Simulation summary

Compound & Case & Method & Remark & Result \\
\hline
4H-SiC & complex formed by sulfur replacing carbon and a silicon vacancy, 4H polytype, charge +1, spin 3/2, on the hexagonal site of Si and the quasi-cubic site of C, about Cs symmetry, nucleus: Si with 4 C at 1.85 to 1.90 Å, 1.85 Å from the atom with the most spin, mean of 2 alike & PBEsol on HSE06 geometries & a state with opposed spins is lower; the ground state is unsure & ∫(ρ↑ − ρ↓) dV over the atom's Voronoi cell 0.016 electrons \\
monoclinic HfO₂ & complex formed by zirconium replacing hafnium and hydrogen at an interstitial site, charge 0, spin 1/2, about C1 symmetry, nucleus: Hf with 7 O at 2.05 to 2.25 Å, 3.53 Å from the atom with the most spin & HSE06 & this charge is never the stable one & ∫(ρ↑ − ρ↓) dV over the atom's Voronoi cell 0.010 electrons; atomic d spin population ρ_d (PAW sphere) 0.010 electrons \\